Calculated properties

Compound; Symmetry; Case; Method; Result
SnBi2Sb2; R-3m, No. 166; -; r2SCAN+rVV10; volume per atom 30.7 Å^3/atom
palladium(IV) oxide; Pnnm, No. 58; -; r2SCAN+rVV10; net magnetic moment μ 0.00 μ_B/atom
Lu3CrO6; Ia-3, No. 206; temperature: 300; Boltzmann equation in PET-OMat, on a structure that the potential relaxed and DFT didn't; "relative coherence contribution to the lattice thermal conductivity at 300 K (BTE, machine-learned potential) 5.33 %; 4ph share of the total scattering rate of heat-carrying phonons at 300 K (phonon BTE with an ML potential) 2.2 %; Λ50 at 300 K (phonon BTE, MLIP) 104.2 nm; lattice thermal conductivity along the a axis at 300 K from the Boltzmann transport equation with a machine learning interatomic potential 9.63 W m-1 K-1; κ_lat along the b axis at 300 K from the phonon Boltzmann equation with a machine-learned potential 9.63 W m-1 K-1; phonon thermal conductivity along the c axis at 300 K from the BTE with an ML potential 9.63 W m-1 K-1"
AgCu2PSe4; I-42m; -; HSE06+D3; volume per atom 20.9 Å^3/atom